Calculated properties

| Crystal | Theory | Remark | log10 of the backward rate constant in site⁻¹ s⁻¹ at 300 °C and unit coverages |
|---|---|---|---|
| Ta(CH3)2(NH3)Cl2* → Ta(CH3)(NH3)Cl2* + CH3* on the N-terminated ε-TaN(10-11) surface | harmonic transition-state theory on optB88-vdW//rev-vdW-DF2 | the same calculation in rev-vdW-DF2 missed its lab check on barriers | 0.5 |